{"compound": "KVCl6", "space_group": "F-43m", "system": "W substituting for V, 1 in 4", "method": "r2SCAN+rVV10", "remark": "doubtful", "substitutional energy [eV]": 0.41}
{"compound": "Cu2ZnGeTe4", "space_group": "I-4", "system": "V substituting for Cu (site 2 of 2), 1 in 8", "method": "HSE06 hybrid DFT", "remark": "doubtful: the moment doesn't fit the electron count, so bands are partly filled on this k-mesh", "calculated energy of the lowest unoccupied state relative to the highest occupied state [eV]": 0.000, "total spin moment ms of the cell [μ_B]": 2.75, "largest local spin magnetic moment μ_spin [μ_B]": 2.505}